Formula & Space group & Case & Theory & Remark & Result \\
\hline
InAs (F-43m) with Bi on 3.12% of the As sites (5.6×10²⁰ cm⁻³) & - & periodic array of neutral dopants, at the undoped r2SCAN+rVV10 lattice & r²SCAN & not checked against measurements & mean linear lattice strain if the cell were freed 0.314 %; linear lattice strain per dopant density 5.65 Å³; theoretical change in the band gap from the dopants' lattice strain alone -0.052 eV \\
neutral He atom interacting with a neutral V atom in vacuum & - & putative electronic ground state & scalar-relativistic r2SCAN & - & energy of the next electron configuration found above the lowest (1.5 Å apart) 0.57 eV; energy of the next electron configuration found above the lowest (1.6 Å apart) 0.47 eV; energy of the next electron configuration found above the lowest (1.8 Å apart) 0.32 eV; energy of the next electron configuration found above the lowest (2 Å apart) 0.22 eV; energy of the next electron configuration found above the lowest (2.2 Å apart) 0.15 eV; energy of the next electron configuration found above the lowest (2.4 Å apart) 0.10 eV \\
In-substituted anatase TiO2 with 2 In on the Ti sublattice and 1 vacancy on the O sublattice per 24 f.u. & - & stress-free orthorhombic cell (Pmm2), most stable ordering examined, axes of the anatase prototype with a ≤ b & r2SCAN+rVV10 & not checked against measurements; includes local shifts around the defects & mean polar displacement of Ti along a 0.000 Å; mean polar displacement of Ti along b 0.000 Å; mean polar displacement of Ti along c 0.009 Å; ionic polarization from formal charges 1.3 μC/cm² \\
breaking of the Ge-O bond in a cluster model of SiGe oxide, Ge(OH)3-OSiH3, on reaction with HF in the aqueous phase & - & associative pathway, 3 additional explicit waters, etchant concentration 1 mol/L & ωB97M-V/SMD//B3LYP-D4 & this method missed its lab check; the change with temperature is unreliable & Gibbs energy barrier at 80 °C (largest rise from the reactants or any minimum reached first) 46.2 kJ/mol; log10 of the Eyring rate per bond in s⁻¹ (80 °C, 1 mol/L of etchant) 6.0 \\
ZrAl & Cmcm & jump of one host Al atom into a neighboring Al vacancy, 4.28 Å jump with fractional vector 1, -0.14, 0.5 & PBEsol + a wind-force scattering model & the same calculation in r2SCAN missed its lab check; not relaxed in its magnetic state; may depend on the cell's size; another atom leaves its site on the way; its sign is often wrong in transition metals & electron-wind coefficient K, the wind's effective charge times the resistivity (negative if pushed along the electron flow) (current along the jump) -136 μΩ cm \\
zero-bias junction of w-ZnO(0001) with N-terminated NbN(111) on both sides & - & single-domain slab with 8 cation planes, NbN in the NaCl structure strained to fit it, atomically abrupt interfaces & r2SCAN+rVV10 & not checked against measurements; an electrode reconstructed & out-of-plane strain in the film's middle (relative to the bulk at the same in-plane lattice) 0.0 % \\
Ni substituting for Ru at the Σ5 (310)[001] symmetric tilt grain boundary in CsCl-type RuAl & - & 3.55 solute atoms per nm² & r2SCAN + Landauer transport & this method missed its lab check on pure metals' clean boundaries; the solute hardly binds there; the solute's site lies off the boundary plane; may not be converged & specific resistance added to the clean boundary's 0.080 fΩ m²; specific resistance 2.48 fΩ m²; mean electron reflection probability 76.4 %; Landauer conductance per area 0.3085 ×10¹⁵ S/m² \\
alpha-quartz SiO2 & - & Ag(i) defect, total magnetic moment 1 μB for q = 0 and 0 μB for q = -1, metastable configuration at q = 0 & r²SCAN & one charge is never the lowest (negative U); this method missed its lab check & transition level above valence band (0/-1) 3.08 eV; transition level below conduction band (0/-1) 3.53 eV \\
single Cd atom on freestanding pristine monolayer MoTe2 in the 1H phase & - & - & HSE06+rVV10 on r2SCAN+rVV10 geometries & not checked against measurements; assumes that the spin changes freely & barrier to pass through the sheet from where it lands 3.06 eV \\
a-In-Zn-O (cation ratio In:Zn = 1:3) & - & Zn atom (bonded to 4 O; 2.82 Å from the defect) at an O vacancy holding two H (charge +2; as one H on metal and a hydroxyl; the missing O was bonded to 2 In and 2 Zn; nearest metals Zn at 1.8 Å, Zn at 2.3 Å, In at 2.5 Å, In at 2.6 Å and Zn at 2.8 Å) & HSE06 on r2SCAN geometries & such values missed their lab check; a learned potential made the glass; the sign means little, as η is near 1 & quadrupole coupling C_Q of ⁶⁷Zn -22.8 MHz \\
AB-type thermal ALD of Mo on the Mo(110) surface (A = MoO2(acac)2, B = SiH4) & - & doses: 10 Pa for 2 s then 100 Pa for 10 s, with 5 s purges, acac: acetylacetonate & a mean-field microkinetic model on optB88-vdW//rev-vdW-DF2 (worse than guessing on published processes) & this model missed its lab check; the model has no sink for the precursor's carbon, so any that stays limits growth; no growth of Mo, with solid Si favoured; that may be false, as this functional puts deposition too far uphill; not yet steady & net Mo growth per cycle (400 °C) 0.0051 atoms/nm² \\
the gas-phase ion-pair formation e⁻ + Mn(MeCp)(CO)3 → Mn(MeCp)(CO)2⁻ + CO⁺ + e⁻ & - & - & r2SCAN-D4//ωB97X-D3(BJ) & not checked against measurements; the double hybrid and the other functionals disagree & thermochemical threshold energy at 0 K 14.72 eV \\
ZnInGaO4 & R3m, no. 160 & Fe(In) defect, ordered structure, charge state +2, 3 unpaired electrons, phonon-carrier scattering neglected, defect concentration 1×10²⁰ cm⁻³, T = 300 K, RTA & PBEsol (partly with r2SCAN force constants) + T-matrix and Boltzmann transport & the same calculation in r2SCAN missed its lab check on dopants that give free carriers; the defect's scattering is probably a little low; leaves out scattering by the defect's spin or reorientation; the change in the bonds probably reaches beyond the atoms calculated; the real, disordered material conducts heat much less well & phonon frequency (below which 50% of the heat is carried) 1.3 THz; phonon mean free path (below which 50% of the heat is carried) 260 nm \\
bare MgO(100) & - & surface Mg atom (bonded to 5 O, and to O of the adsorbate; 0.1 Å above the adsorbate-free surface's top heavy atom; one of 2 alike) beside adsorbed atomic O, coverage 0.71 per nm² & r2SCAN ΔSCF on r2SCAN+rVV10 geometries & - & core-level Mg 2p3/2 binding-energy shift (relative to the substrate's own line) 0.83 eV; initial-state part of the Mg 2p3/2 shift (relative to the substrate's own line) 0.52 eV; final-state (screening) part of the Mg 2p3/2 shift (relative to the substrate's own line) 0.31 eV \\
Al-doped tetragonal (P42/nmc) Hf0.5Zr0.5O2 with Al on 6.25% of cation sites and compensating vacancies on 1.56% of O sites & - & lattice-matched to the polar phase's (001) plane under +1% biaxial strain, own minimum-energy orientation, cation disorder from a single Hf15Zr15Al2O63 SQS & r2SCAN+rVV10 & the tetragonal cell is distorted, and is tetragonal only on average & effective coordination number of Al 4.0; mean bond length of Al 1.815 Å; effective coordination number of Hf 6.1; mean bond length of Hf 2.107 Å; effective coordination number of Zr 6.5; mean bond length of Zr 2.146 Å \\
GaN & - & Zn(Ga) defect, charge 0, spin 1/2, about Cs symmetry, nucleus: Ga with 4 N at 1.93 to 1.96 Å, 4.62 Å from the atom with the most spin, mean of 2 alike & PBEsol on HSE06 geometries & the isotropic part lacks core polarization & isotropic ⁶⁹Ga hyperfine coupling a -12.2 MHz; axial ⁶⁹Ga hyperfine coupling b (A∥ = a + 2b) 0.91 MHz \\
Ti2N & P4_2/mnm, no. 136 & Au(Ti) defect & RPBE on r2SCAN geometries & not checked against measurements & solution energy (against bulk Au and bulk Ti) 3.78 eV \\
neutral Sc atom interacting with a neutral Lu atom in vacuum & - & lowest-energy state found, with respect to the isolated atoms & scalar-relativistic CCSD(T) & not checked against measurements & interaction energy (1.6 Å apart) 11.10 eV; interaction energy (1.8 Å apart) 4.523 eV; interaction energy (2 Å apart) 1.787 eV; interaction energy (2.2 Å apart) 0.706 eV \\
gas-phase reaction MoOF4 + Si(NH2)4 → Mo(OSi(NH2)3)(NH2)F4 & - & second reactant: a molecular model of an amino group; surface modeled: silicon nitride & PW6B95-D3(BJ)//ωB97X-D3(BJ) (ωB97X-V for some structures) & not checked against measurements; part of the path wasn't followed, so the barrier may be higher & activation enthalpy at 298 K (from separated reactants, singlet path) 56.2 kJ/mol \\
the reaction Al(iPr-amd)(C2H5)2* → Al(C2H5)2* + iPr-amd* on Al/Ni-terminated NiAl(110) & - & iPr-amd: N,N'-diisopropylacetamidinate & harmonic transition-state theory on r2SCAN+rVV10//rev-vdW-DF2 & the same calculation in rev-vdW-DF2 missed its lab check on barriers; a much lower path may exist; DFT didn't follow the whole path & log10 of the forward rate constant in s⁻¹ (200 °C) -0.9; log10 of the forward rate constant in s⁻¹ (300 °C) 0.9; log10 of the forward rate constant in s⁻¹ (400 °C) 2.3; log10 of the backward rate constant in s⁻¹ (300 °C, per site at unit coverages) -2.3; log10 of the reaction probability per collision from the gas (300 °C) -9.5 \\
α-Al2O3 & R-3c, no. 167 & As(O) defect, charge 0, spin 1/2, about C2 symmetry, nucleus: O with 4 Al at 1.86 to 2.05 Å, 2.74 Å from the atom with the most spin, mean of 2 alike & r2SCAN on HSE06 geometries & - & quadrupole coupling eQVzz/h of ¹⁷O 3.38 MHz; net spin on the atom (in its Voronoi cell) 0.032 electrons \\
YReB4 & Pbam & r2SCAN structure, axes c < a < b & r2SCAN+SOC & - & ballistic conductance per area (across the (111) plane) 0.261 ×10¹⁵ S/m² \\
gas-phase dissociative electron attachment e⁻ + TiEtCl3 → TiEtCl2⁻ (rearranged) + Cl & - & - & PBE0-D3(BJ)//ωB97X-D3(BJ) & not checked against measurements & thermochemical threshold energy at 0 K 2.77 eV \\
gaseous CF2=CH & - & name: 2,2-difluorovinyl radical & ωB97M-V without VV10//ωB97X-D3(BJ) & - & dipole moment 1.34 D \\